## CoFe$_3$ in #123, (111)-oriented surface
r²SCAN results
E$_{vac}$ − E$_F$: 4.92 eV

## O$_2$Ta$_2$W$_3$Zr$_2$ in #139
r2SCAN+rVV10 results
mass per unit volume: 14.22 g/cm³
E$_{compound}$ − E$_{competing}$ phases: 173 meV/atom
cohesive energy per atom: 7.83 eV per atom
density of states at the Fermi energy: 0.53 per eV per atom